First-principles data

Q: What does GFN1-xTB (tight binding) give for β-Sn (+3% biaxial strain in the (001) plane)?
A: The strain energy is 30.26 meV atom⁻¹ and the average in-plane stress (tensile positive) is 6.681 GPa.

Task: estimate the PBE+D3(BJ) result for rhombohedral BaCO3 in No. 160 (+3% uniaxial strain along [0001]).
Answer: conduction-band effective mass 0.88 m₀